First-principles data

- amorphous indium gallium oxide with an atomic In:Ga ratio of 1:5, O atom (bonded to 3 Ga; 2.68 Å from the defect) at an O vacancy (charge +2; the missing O was bonded to 3 Ga; nearest metals Ga at 2.0 Å, Ga at 2.0 Å, Ga at 2.3 Å, Ga at 2.8 Å and Ga at 3.0 Å): r2SCAN (remark: not checked against measurements; a learned potential made the glass; without the cell's charged background, about 0.2 eV higher per unit of positive charge; with the core hole its sign may differ) initial-state chemical shift of the O 1s binding energy from its mean in the defect-free film 0.60 eV, initial-state O 1s core-level binding energy shift relative to the same atom in the defect-free structure 0.76 eV
- amorphous multicomponent oxide with In, Ga and Zn cations in a mole ratio of 1:3:2, O atom (bonded to 1 In, 1 Ga and 2 Zn; 3.81 Å from the defect) at interstitial H (charge +1; as a hydroxyl; nearest metals Ga at 2.4 Å, Ga at 2.5 Å, Ga at 2.5 Å, Zn at 2.6 Å and In at 3.1 Å): r2SCAN (remark: not checked against measurements; a learned potential made the glass; without the cell's charged background, about 0.2 eV higher per unit of positive charge; with the core hole its sign may differ) initial-state chemical shift of the O 1s binding energy from its mean in the defect-free film 0.23 eV, initial-state O 1s core-level binding energy shift relative to the same atom in the defect-free structure 0.30 eV
- amorphous multicomponent oxide with In, Ga and Zn cations in a mole ratio of 1:1:2, O atom (bonded to 3 In; 3.56 Å from the defect) at interstitial H (charge -1; as a hydroxyl; nearest metals Zn at 2.5 Å, Zn at 2.6 Å, Zn at 2.6 Å, Zn at 2.6 Å and In at 2.7 Å): r2SCAN (remark: not checked against measurements; a learned potential made the glass; it may ionize in a larger cell; metals trap two of the electrons, and in HSE06 such forms are almost never as stable as charge +1; includes a lasting rearrangement of the glass; without the cell's charged background, about 0.2 eV higher per unit of positive charge; with the core hole its sign may differ) initial-state chemical shift of the O 1s binding energy from its mean in the defect-free film -0.35 eV, initial-state O 1s core-level binding energy shift relative to the same atom in the defect-free structure -0.24 eV
- amorphous gallium zinc oxide with an atomic Ga:Zn ratio of 1:1, O atom (bonded to 1 Ga and 2 Zn; 3.76 Å from the defect) at interstitial H (charge -1; as H on metal; nearest metals Zn at 1.7 Å, Ga at 1.8 Å, Zn at 3.1 Å, Zn at 3.2 Å and Ga at 3.2 Å): r2SCAN (remark: not checked against measurements; a learned potential made the glass; usually not the lowest form at this charge; without the cell's charged background, about 0.2 eV higher per unit of positive charge; with the core hole its sign may differ) initial-state chemical shift of the O 1s binding energy from its mean in the defect-free film -0.27 eV, initial-state O 1s core-level binding energy shift relative to the same atom in the defect-free structure -0.01 eV
- amorphous In-Ga-Zn oxide (In:Ga:Zn = 3:2:1), O atom (bonded to 1 In and 2 Ga; 2.79 Å from the defect) at an O vacancy holding one H (charge -1; as H on metal; the missing O was bonded to 2 In and 2 Ga; nearest metals Ga at 1.6 Å, Ga at 1.7 Å, In at 2.5 Å, In at 2.9 Å and In at 3.5 Å): r2SCAN (remark: not checked against measurements; a learned potential made the glass; metals trap two of the electrons, and in HSE06 such forms are almost never as stable as charge +1; includes a lasting rearrangement of the glass; without the cell's charged background, about 0.2 eV higher per unit of positive charge; with the core hole its sign may differ) initial-state chemical shift of the O 1s binding energy from its mean in the defect-free film 0.07 eV, initial-state O 1s core-level binding energy shift relative to the same atom in the defect-free structure -0.07 eV
- amorphous indium gallium oxide with an atomic In:Ga ratio of 2:1, O atom (bonded to 2 In and 1 Ga; 3.76 Å from the defect) at interstitial H (charge -1; as H on metal; nearest metals Ga at 1.6 Å, In at 2.3 Å, In at 2.9 Å, In at 3.5 Å and In at 3.6 Å): r2SCAN (remark: not checked against measurements; a learned potential made the glass; usually not the lowest form at this charge; includes a lasting rearrangement of the glass; without the cell's charged background, about 0.2 eV higher per unit of positive charge; with the core hole its sign may differ) initial-state chemical shift of the O 1s binding energy from its mean in the defect-free film -0.26 eV, initial-state O 1s core-level binding energy shift relative to the same atom in the defect-free structure -0.16 eV
- amorphous multicomponent oxide with In, Ga and Zn cations in a mole ratio of 4:1:1, O atom (bonded to 2 In and 1 Zn; 3.27 Å from the defect) at an O vacancy (charge +2; the missing O was bonded to 3 In; nearest metals In at 2.3 Å, In at 2.5 Å, In at 2.8 Å, In at 3.0 Å and In at 3.1 Å): r2SCAN (remark: not checked against measurements; a learned potential made the glass; without the cell's charged background, about 0.2 eV higher per unit of positive charge; with the core hole its sign may differ) initial-state chemical shift of the O 1s binding energy from its mean in the defect-free film -0.11 eV, initial-state O 1s core-level binding energy shift relative to the same atom in the defect-free structure 0.11 eV
- amorphous indium gallium oxide with an atomic In:Ga ratio of 1:1, O atom (neighbours Ga at 1.86 Å (which has 4 O), Ga at 1.95 Å (6 O), In at 2.09 Å (6 O); 2.39 Å from the defect) at interstitial H (charge -1; as H on metal; nearest metals Ga at 1.5 Å, In at 2.0 Å, In at 2.8 Å, Ga at 3.1 Å and In at 3.5 Å): r2SCAN (remark: not checked against measurements; a learned potential made the glass; usually not the lowest form at this charge; without the cell's charged background, about 0.2 eV higher per unit of positive charge; with the core hole its sign may differ) initial-state chemical shift of the O 1s binding energy from its mean in the defect-free film -0.72 eV, initial-state O 1s core-level binding energy shift relative to the same atom in the defect-free structure -0.81 eV
- amorphous In-Ga oxide (In:Ga = 1:2), O atom (bonded to 1 In and 3 Ga; to 1 In and 2 Ga without the defect; 2.80 Å from the defect) at an O vacancy holding one H (charge -1; as H on metal; the missing O was bonded to 1 In and 2 Ga; nearest metals Ga at 1.6 Å, In at 1.7 Å, Ga at 2.1 Å, Ga at 3.2 Å and Ga at 3.8 Å): r2SCAN (remark: not checked against measurements; a learned potential made the glass; metals trap two of the electrons, and in HSE06 such forms are almost never as stable as charge +1; without the cell's charged background, about 0.2 eV higher per unit of positive charge; with the core hole its sign may differ) initial-state chemical shift of the O 1s binding energy from its mean in the defect-free film 0.17 eV, initial-state O 1s core-level binding energy shift relative to the same atom in the defect-free structure 0.10 eV
- amorphous indium zinc oxide with an atomic In:Zn ratio of 5:1, O atom (neighbours Zn at 1.92 Å (which has 4 O), In at 2.04 Å (4 O), In at 2.04 Å (5 O); 2.53 Å from the defect) at interstitial H (charge -1; as H on metal; nearest metals In at 1.9 Å, In at 2.0 Å, In at 2.9 Å, Zn at 3.1 Å and Zn at 3.4 Å): r2SCAN (remark: not checked against measurements; a learned potential made the glass; usually not the lowest form at this charge; without the cell's charged background, about 0.2 eV higher per unit of positive charge; with the core hole its sign may differ) initial-state chemical shift of the O 1s binding energy from its mean in the defect-free film -0.62 eV, initial-state O 1s core-level binding energy shift relative to the same atom in the defect-free structure -1.07 eV
- amorphous multicomponent oxide with In, Ga and Zn cations in a mole ratio of 2:3:1, O atom (bonded to 2 In and 1 Ga; 2.33 Å from the defect) at interstitial H (charge +1; as a hydroxyl; nearest metals Ga at 2.5 Å, In at 2.6 Å, In at 2.8 Å, In at 2.8 Å and In at 3.1 Å): r2SCAN (remark: not checked against measurements; a learned potential made the glass; without the cell's charged background, about 0.2 eV higher per unit of positive charge; with the core hole its sign may differ) initial-state chemical shift of the O 1s binding energy from its mean in the defect-free film -0.54 eV, initial-state O 1s core-level binding energy shift relative to the same atom in the defect-free structure 0.19 eV
- amorphous In-Ga-Zn oxide (In:Ga:Zn = 1:3:6), O atom (bonded to 1 Ga and 3 Zn; 2.83 Å from the defect) at an O vacancy (charge +2; the missing O was bonded to 1 Ga and 2 Zn; nearest metals Zn at 2.3 Å, Zn at 2.4 Å, Ga at 2.5 Å, Zn at 2.9 Å and Ga at 3.0 Å): r2SCAN (remark: not checked against measurements; a learned potential made the glass; without the cell's charged background, about 0.2 eV higher per unit of positive charge; with the core hole its sign may differ) initial-state chemical shift of the O 1s binding energy from its mean in the defect-free film 0.26 eV, initial-state O 1s core-level binding energy shift relative to the same atom in the defect-free structure 0.43 eV
- amorphous gallium zinc oxide with an atomic Ga:Zn ratio of 5:1, O atom (bonded to 1 Ga and 2 Zn; 2.08 Å from the defect) at interstitial H (charge +1; as a hydroxyl; nearest metals Ga at 2.4 Å, Zn at 2.6 Å, Ga at 2.6 Å, Zn at 3.1 Å and Ga at 3.1 Å): r2SCAN (remark: not checked against measurements; a learned potential made the glass; includes a lasting rearrangement of the glass; without the cell's charged background, about 0.2 eV higher per unit of positive charge; with the core hole its sign may differ) initial-state chemical shift of the O 1s binding energy from its mean in the defect-free film -0.06 eV, initial-state O 1s core-level binding energy shift relative to the same atom in the defect-free structure 0.39 eV
- amorphous gallium zinc oxide with an atomic Ga:Zn ratio of 1:2, O atom (bonded to 1 Ga and 2 Zn; 2.92 Å from the defect) at an O vacancy holding two H (charge 0; as two H on metals; the missing O was bonded to 1 Ga and 3 Zn; nearest metals Zn at 2.0 Å, Ga at 2.2 Å, Zn at 2.3 Å, Zn at 2.3 Å and Ga at 3.3 Å): r2SCAN (remark: not checked against measurements; a learned potential made the glass; with the core hole its sign may differ) initial-state chemical shift of the O 1s binding energy from its mean in the defect-free film -0.59 eV, initial-state O 1s core-level binding energy shift relative to the same atom in the defect-free structure -0.03 eV
- non-crystalline Ga2O3, O atom (bonded to 3 Ga; 2.78 Å from the defect) at an O vacancy (charge 0; the missing O was bonded to 2 Ga; nearest metals Ga at 1.4 Å, Ga at 1.6 Å, Ga at 2.7 Å, Ga at 3.6 Å and Ga at 3.6 Å): r2SCAN (remark: not checked against measurements; a learned potential made the glass; with the core hole its sign may differ) initial-state chemical shift of the O 1s binding energy from its mean in the defect-free film 0.92 eV, initial-state O 1s core-level binding energy shift relative to the same atom in the defect-free structure 0.13 eV
- amorphous multicomponent oxide with In, Ga and Zn cations in a mole ratio of 3:1:1, O atom (bonded to 1 In and 2 Ga; 2.57 Å from the defect) at interstitial H (charge -1; as a hydroxyl; nearest metals Ga at 2.5 Å, In at 2.6 Å, In at 2.7 Å, Zn at 2.8 Å and In at 2.8 Å): r2SCAN (remark: not checked against measurements; a learned potential made the glass; it may ionize in a larger cell; metals trap two of the electrons, and in HSE06 such forms are almost never as stable as charge +1; without the cell's charged background, about 0.2 eV higher per unit of positive charge; with the core hole its sign may differ) initial-state chemical shift of the O 1s binding energy from its mean in the defect-free film -0.22 eV, initial-state O 1s core-level binding energy shift relative to the same atom in the defect-free structure -0.24 eV
- amorphous multicomponent oxide with In, Ga and Zn cations in a mole ratio of 2:1:2, O atom (bonded to 1 In and 2 Ga; 3.11 Å from the defect) at an O vacancy (charge +2; the missing O was bonded to 3 In and 1 Zn; nearest metals Zn at 2.0 Å, In at 2.2 Å, In at 2.6 Å, Zn at 2.8 Å and In at 3.2 Å): r2SCAN (remark: not checked against measurements; a learned potential made the glass; without the cell's charged background, about 0.2 eV higher per unit of positive charge; with the core hole its sign may differ) initial-state chemical shift of the O 1s binding energy from its mean in the defect-free film 0.29 eV, initial-state O 1s core-level binding energy shift relative to the same atom in the defect-free structure 0.18 eV
- amorphous gallium zinc oxide with an atomic Ga:Zn ratio of 2:1, O atom (bonded to 3 Ga; 1.66 Å from the defect) at an O vacancy with one H 3.4 Å away (charge +1; as H on metal; the missing O was bonded to 2 Ga and 1 Zn; the metals nearest to the vacant site are Ga at 1.7 Å, Ga at 2.0 Å, Zn at 2.1 Å, Ga at 3.3 Å and Zn at 3.4 Å): r2SCAN (remark: not checked against measurements; a learned potential made the glass; without the cell's charged background, about 0.2 eV higher per unit of positive charge; with the core hole its sign may differ) initial-state chemical shift of the O 1s binding energy from its mean in the defect-free film 0.61 eV, initial-state O 1s core-level binding energy shift relative to the same atom in the defect-free structure -0.19 eV
- amorphous multicomponent oxide with In, Ga and Zn cations in a mole ratio of 1:4:1, O atom (bonded to 3 Ga; 3.46 Å from the defect) at an O vacancy holding one H (charge +1; as H on metal; the missing O was bonded to 2 Ga and 1 Zn; nearest metals Ga at 1.7 Å, Ga at 2.2 Å, Zn at 2.7 Å, Ga at 2.9 Å and Ga at 3.5 Å): r2SCAN (remark: not checked against measurements; a learned potential made the glass; without the cell's charged background, about 0.2 eV higher per unit of positive charge; with the core hole its sign may differ) initial-state chemical shift of the O 1s binding energy from its mean in the defect-free film 0.59 eV, initial-state O 1s core-level binding energy shift relative to the same atom in the defect-free structure 0.13 eV
- amorphous multicomponent oxide with In, Ga and Zn cations in a mole ratio of 2:1:3, O atom (bonded to 2 In and 2 Zn; 3.86 Å from the defect) at two interstitial H from a split H2 (charge 0; as one H on metal and a hydroxyl; the metals nearest to either H are Zn at 1.7 Å, Zn at 1.8 Å, Zn at 2.2 Å, In at 2.6 Å and In at 2.8 Å): r2SCAN (remark: not checked against measurements; a learned potential made the glass; with the core hole its sign may differ) initial-state chemical shift of the O 1s binding energy from its mean in the defect-free film 0.25 eV, initial-state O 1s core-level binding energy shift relative to the same atom in the defect-free structure 0.03 eV
- amorphous indium zinc oxide with an atomic In:Zn ratio of 2:1, O atom (bonded to 2 In and 1 Zn; 3.36 Å from the defect) at interstitial H (charge +1; as a hydroxyl; nearest metals Zn at 2.3 Å, Zn at 2.4 Å, In at 2.7 Å, Zn at 2.9 Å and In at 2.9 Å): r2SCAN (remark: not checked against measurements; a learned potential made the glass; without the cell's charged background, about 0.2 eV higher per unit of positive charge; with the core hole its sign may differ) initial-state chemical shift of the O 1s binding energy from its mean in the defect-free film -0.04 eV, initial-state O 1s core-level binding energy shift relative to the same atom in the defect-free structure 0.01 eV
- amorphous gallium zinc oxide with an atomic Ga:Zn ratio of 1:5, O atom (bonded to 1 Ga and 3 Zn; 3.65 Å from the defect) at interstitial H (charge +1; as a hydroxyl; nearest metals Zn at 2.4 Å, Zn at 2.6 Å, Zn at 3.1 Å, Ga at 3.1 Å and Zn at 3.1 Å): r2SCAN (remark: not checked against measurements; a learned potential made the glass; without the cell's charged background, about 0.2 eV higher per unit of positive charge; with the core hole its sign may differ) initial-state chemical shift of the O 1s binding energy from its mean in the defect-free film 0.53 eV, initial-state O 1s core-level binding energy shift relative to the same atom in the defect-free structure 0.05 eV
- amorphous InGaZnO4 (cooled at 3 K/ps), O atom (bonded to 1 In, 1 Ga and 1 Zn; 2.61 Å from the defect) at interstitial H (charge -1; as a hydroxyl; nearest metals Ga at 2.3 Å, Zn at 2.4 Å, Zn at 2.5 Å, Zn at 2.6 Å and In at 2.6 Å): r2SCAN (remark: not checked against measurements; a learned potential made the glass; it may ionize in a larger cell; metals trap two of the electrons, and in HSE06 such forms are almost never as stable as charge +1; without the cell's charged background, about 0.2 eV higher per unit of positive charge; with the core hole its sign may differ) initial-state chemical shift of the O 1s binding energy from its mean in the defect-free film -0.23 eV, initial-state O 1s core-level binding energy shift relative to the same atom in the defect-free structure 0.07 eV
- amorphous indium zinc oxide with an atomic In:Zn ratio of 1:1, O atom (bonded to 4 In; 3.22 Å from the defect) at an O vacancy with one H 3.4 Å away (charge -1; as H on metal; the missing O was bonded to 3 In and 1 Zn; the metals nearest to the vacant site are Zn at 1.6 Å, In at 1.9 Å, In at 1.9 Å, In at 2.8 Å and In at 3.4 Å): r2SCAN (remark: not checked against measurements; a learned potential made the glass; it may ionize in a larger cell; metals trap two of the electrons, and in HSE06 such forms are almost never as stable as charge +1; without the cell's charged background, about 0.2 eV higher per unit of positive charge; with the core hole its sign may differ) initial-state chemical shift of the O 1s binding energy from its mean in the defect-free film 0.41 eV, initial-state O 1s core-level binding energy shift relative to the same atom in the defect-free structure 0.03 eV